Calculated properties

a (101̄1)-oriented Rb₂Nb₆VCl₁₈ surface (R3̄, no. 148) (Cl termination above 2 Cl, from the bulk band edges) was studied in r2SCAN+U, where its ionization potential equals 5.15 eV.
a (101̄1)-oriented MnGeO₃ ilmenite surface (O termination above Ge, from the bulk band edges) was studied in hybrid DFT (HSE06), where its ionization potential equals 7.65 eV.